DFT results

Crystal, Space group, Functional, Result
FeAl3Si2, I4cm, r2SCAN meta-GGA, "ħω_p (intraband, unscreened) 1.98 eV; lowest unscreened intraband plasma energy over electric-field directions 1.53 eV; lowest plasmon frequency 18.95 eV; percentage of solar radiation absorbed by an opaque slab 47 %; visible light transmission (VLT) through a 10 nm film 16 %; width of the hyperbolic region 0.00 eV"
MgZrPd6, P4/mmm, r2SCAN meta-GGA, magnitude of CQ(Zr) 11.3 MHz; highest-frequency Zr NQR line 3.39 MHz
CaYPd, I4mm, r2SCAN meta-GGA, imaginary dielectric function ε2 (interband only) at 3 eV 4.7; imaginary dielectric function ε2 (interband only) at 5 eV 5.8
InZrS2, R-3m, r2SCAN+rVV10, 5s orbital population per In atom (occupied states) 1.5; barycentre of the filled part of the In 5s band referenced to the Fermi energy -4.39 eV; 5p orbital population per In atom (occupied states) 1.4; 4d orbital population per Zr atom (occupied states) 2.8; 3p orbital population per S atom (occupied states) 4.6; barycentre of the filled part of the S 3p band referenced to the Fermi energy -4.07 eV
PdPtAuAl, P4mm, r2SCAN meta-GGA, bulk elastic modulus 181 GPa
Te2Se, P-3m1, r2SCAN+rVV10, density of states at the Fermi level 0.29 per eV per atom
CsNiPdF5, Imma, r2SCAN+U, total magnetic moment per atom 0.00 μB per atom
TaIr2Cu, I4/mmm, r2SCAN meta-GGA, reflectance at 450 nm 53 %; reflectance at 550 nm 45 %; reflectance at 633 nm 56 %; reflectance at 650 nm 58 %